Simulation summary

HN₃Sr₃Th (Pm3̄m)
functional: DFT-HSE06
theoretical smallest direct gap: 1.81 eV
theoretical density: 6.26 g/cm³
formation energy with respect to competing phases: 76 meV atom⁻¹

AcAlGaH (P3m1)
functional: DFT-r2SCAN
E_form: -0.64 eV/atom

As₂BaInNa (C2/m)
functional: DFT-HSE06
theoretical smallest direct gap: 1.62 eV
theoretical density: 4.68 g/cm³

BrSmTe (Pnma)
functional: r2SCAN, Reuss's bound at 300 K
bulk modulus in the Reuss approximation at room temperature from the r2SCAN meta-GGA: 55.9 GPa